Calculated properties

When Ir2RhAl3 (space group P4/mmm) is calculated with HISS, the electronic density of states near the Fermi level (within about 0.4 eV) is 0.176 states/eV per atom.
When Ba15ZrCa8Au8 (space group I4mm) is calculated with r2SCAN+SOC, the electronic density of states near the Fermi level (within about 0.4 eV) is 0.976 states/eV per atom.
We ran PBEsol on Ge substituting for Ga in Sc4RuCu2Ga (space group R-3m) (1 in 4) and found that its electronic density of states near the Fermi level (within about 0.4 eV) is 0.611 states/eV per atom.
When a neutral Ga vacancy (site 1 of 2) in BaSrGa2Al2 (space group P4mm) (24-atom cell) is calculated with r2SCAN, the electronic density of states near the Fermi level (within about 0.4 eV) is 0.413 states/eV per atom.
We ran r2SCAN+SOC on neutral N in an interstitial position in Sc6SbAs3S2 (space group P-1) (36-atom cell) and found that its electronic density of states near the Fermi level (within about 0.4 eV) is 0.303 states/eV per atom.
We ran r2SCAN on Bi on the Si site in BaCaCu2Si2 (space group P-3m1) (1 in 8) (remark: doubtful) and found that its electronic density of states near the Fermi level (within about 0.4 eV) is 0.510 states/eV per atom.
When O on the N site (site 1 of 7) in Hf3Ti4N7 (space group R3m) (4.76% O) is calculated with HSE06, the electronic density of states near the Fermi level (within about 0.4 eV) is 0.300 states/eV per atom.
We ran r2SCAN on a neutral As vacancy in GaBAsSb (space group Pmm2) (32-atom cell) (remark: doubtful: a label or description may not fit the structure that was computed) and found that its electronic density of states near the Fermi level (within about 0.4 eV) is 0.118 states/eV per atom.
When a neutral Ti antisite on the Ta site (site 1 of 2) in Ta2TiSi3C6 (space group P3m1) (36-atom cell) is calculated with PBEsol, the electronic density of states near the Fermi level (within about 0.4 eV) is 0.310 states/eV per atom.
We ran LDA on Sn on the Ga site (site 2 of 3) in Sc3ZnGa2 (space group P-3m1) (1 in 12) and found that its electronic density of states near the Fermi level (within about 0.4 eV) is 0.596 states/eV per atom.
We ran r2SCAN+rVV10 on Ga on the Al site in V6MoAl (space group Amm2) (1 in 4) and found that its electronic density of states near the Fermi level (within about 0.4 eV) is 1.053 states/eV per atom.
We ran optB86b-vdW on CoTeS2 (space group R-3m) and found that its electronic density of states near the Fermi level (within about 0.4 eV) is 0.493 states/eV per atom.